DFT results

crystal, symmetry, case, theory, remark, site spin magnetisation (Voronoi-cell integration) [electrons]
elemental silicon-I, -, "Cr_i-Sn_Si pair, charge +1, spin 5/2, about C2v symmetry, nucleus: Sn with 4 Si at 2.52 to 2.61 Å and 1 Cr at 2.84 Å, part of the defect, 2.84 Å from the atom with the most spin", DD-PBE0 on HSE06 geometries, -, 0.059
monoclinic HfO2, P21/c, "Sc on Hf's site next to Si on Hf's site, charge -2, spin 1/2, about C1 symmetry, nucleus: Sc with 7 O at 2.05 to 2.31 Å, part of the defect, 2.88 Å from the atom with the most spin", r²SCAN on HSE06 geometries, -, 0.002
α-aluminium oxide, -, "Zn_Al-Mg_Al pair, charge -1, spin 1/2, about C1 symmetry, nucleus: Mg with 6 O at 1.93 to 2.09 Å, part of the defect, 1.98 Å from the atom with the most spin", DD-PBE0 on HSE06 geometries, "HSE06, which gave the structure, may spread the hole too far", -0.001
C, Fd-3m, "Be on C's site next to interstitial H, charge 0, spin 1/2, about Cs symmetry, nucleus: C with 3 C at 1.50 to 1.51 Å, 1 H at 1.65 Å and 1 Be at 1.80 Å, with the most spin", r²SCAN on HSE06 geometries, probably depends on the cell's size, 0.203
3C-SiC, F-43m, "Al on Si's site next to B on C's site, 3C polytype, charge -1, spin 1/2, about C3v symmetry, nucleus: Si with 4 C at 1.86 to 1.90 Å, 4.89 Å from the atom with the most spin, mean of 3 alike", r²SCAN on HSE06 geometries, -, 0.007
tetragonal rutile tin(IV) oxide, -, "Zn_Sn-Nb_Sn pair, charge 0, spin 1/2, about Cs symmetry, nucleus: Sn with 6 O at 2.00 to 2.17 Å, 2.17 Å from the atom with the most spin", PBEsol on HSE06 geometries, -, -0.006
cubic yttrium(III) oxide, "Ia-3, cubic", "V_Y-F_O pair, charge -1, spin 1/2, on the Y site with 6 O at a mean 2.28 Å, about C1 symmetry, nucleus: F with 3 Y at 2.26 to 2.41 Å, part of the defect, 5.05 Å from the atom with the most spin", PBEsol on HSE06 geometries, this charge is never the stable one, 0.000
zircon-type hafnium(IV) silicate, -, "N_O-F_O pair, charge -1, spin 1/2, about Cs symmetry, nucleus: Si with 4 O at 1.64 to 1.68 Å and 1 Si at 2.64 Å, 2.64 Å from the atom with the most spin", r²SCAN on HSE06 geometries, this charge is never the stable one, 0.135
zinc-blende GaAs, F-43m, "Se on As's site next to interstitial H, charge +1, spin 1/2, about C3v symmetry, nucleus: Ga with 4 As at 2.44 to 2.45 Å, 6.82 Å from the atom with the most spin, mean of 3 alike", DD-PBE0 on HSE06 geometries, this charge is never the stable one, 0.013
monoclinic ZrO2, P21/c, "W on Zr's site, charge +1, spin 1/2, about C1 symmetry, nucleus: Zr with 7 O at 2.04 to 2.27 Å, 3.33 Å from the atom with the most spin", PBEsol on HSE06 geometries, -, 0.002
α-quartz silicon(IV) oxide, -, "Hf_Si-As_Si pair, charge 0, spin 1/2, about C1 symmetry, nucleus: Si with 4 O at 1.61 to 1.62 Å, 3.11 Å from the atom with the most spin", r²SCAN on HSE06 geometries, this charge is never the stable one, 0.009
diamond-cubic germanium, -, "W_Ge, at the measured lattice, charge 0, spin 1, about Td symmetry, nucleus: W with 4 Ge at 2.48 Å, part of the defect and with the most spin", r²SCAN on HSE06 geometries, -, 1.656